With PBEsol ΔSCF on HSE06 geometries, we obtain for a Zr atom (bonded to 6 O at 2.04 to 2.24 Å; 3.6 Å from the defect's centre; 3.6 Å into the amorphous ZrO2 from the interface) at an O vacancy (charge 0; 4.2 Å into the amorphous ZrO2 from the interface) in a stack of amorphous ZrO2/amorphous Al2O3 heterostructure (remark: atoms' shifts narrowly missed their lab check; one small model of the interface; includes a wider rearrangement of the stack) a core-level Zr 3d binding-energy shift (relative to the same atom without the defect) of -0.67 eV, an initial-state part of the Zr 3d shift (relative to the same atom without the defect) of -0.24 eV and a final-state (screening) part of the Zr 3d shift (relative to the same atom without the defect) of -0.43 eV.
With PBEsol ΔSCF on r2SCAN geometries, we obtain for Lu on Hf's site next to Zr on Hf's site in monoclinic HfO2 (space group P21/c) (charge -1, atom: Zr with 7 O at 2.00 to 2.28 Å, part of the defect) (remark: such values missed their lab check, which had only other elements) a core-level Zr 3d binding-energy shift (relative to Zr on Hf's site at charge 0) of -0.30 eV.
With PBEsol ΔSCF on r2SCAN geometries, we obtain for the Hf-O pair (Hf_Zr–O_i) in baddeleyite (ZrO2) (charge +2, atom: Zr with 8 O at 2.05 to 2.29 Å, 2.3 Å from the defect) (remark: such values missed their lab check, which had only other elements) a core-level Zr 3d binding-energy shift (relative to the perfect crystal) of 0.57 eV.
Calculations on a Zr atom (bonded to 1 H at 1.90 Å and 6 O at 2.16 to 2.30 Å; bonded to the added H; 1.3 Å into the orthorhombic Hf0.5Zr0.5O2 from the interface) at an O vacancy with added 2 H (charge -2; 0.1 Å into the amorphous SiO2 from the interface) in a stack of orthorhombic Hf0.5Zr0.5O2(100) on amorphous SiO2 with r2SCAN ΔSCF on HSE06 geometries (remark: atoms' shifts narrowly missed their lab check; one small model of the interface; the alloy is an ordered stand-in) yield a core-level Zr 3d binding-energy shift (relative to the mean line inside the orthorhombic Hf0.5Zr0.5O2 without the defect) of -1.88 eV.